Simulation summary

Sn2WO5 [P21/c] by r2SCAN → crystal density 6.09 g/cc, energy relative to competing phases 8 meV per atom, crystal binding energy relative to isolated atoms 5.45 eV per atom
barium platinum oxide Ba₄Pt₃O₉ [P1] by r2SCAN+rVV10 → crystal density 8.46 g/cc, energy relative to competing phases -24 meV per atom, crystal binding energy relative to isolated atoms 5.29 eV per atom
SrPbGeO4 [P212121] by r2SCAN → crystal density 6.54 g/cc, energy relative to competing phases -17 meV per atom, crystal binding energy relative to isolated atoms 5.01 eV per atom
half-Heusler LaPtBi [F4̄3m] by PBEsol → crystal density 11.15 g/cc, energy relative to competing phases -58 meV per atom, Fermi-level density of states 0.01 per eV per atom
Au2Sb3 [R-3m] by r2SCAN+D4 → crystal density 10.51 g/cc, energy relative to competing phases 35 meV per atom, Fermi-level density of states 0.50 per eV per atom
La4PdCu3 [Pmm2] by PBEsol → crystal density 7.37 g/cc, energy relative to competing phases 17 meV per atom, Fermi-level density of states 0.96 per eV per atom
Sc2PdIn [Fm-3m] by r2SCAN → crystal density 6.40 g/cc, energy relative to competing phases 83 meV per atom, crystal binding energy relative to isolated atoms 4.30 eV per atom, Fermi-level density of states 0.66 per eV per atom
MgPdAl6 [P4/mmm] by r2SCAN → crystal density 3.27 g/cc, energy relative to competing phases 88 meV per atom, crystal binding energy relative to isolated atoms 3.61 eV per atom, Fermi-level density of states 0.30 per eV per atom